First-principles data

Compound  Symmetry  Method  Bulk modulus [GPa]
Ni3Pd3Ga2  Pmmm  DFT-PBEsol  194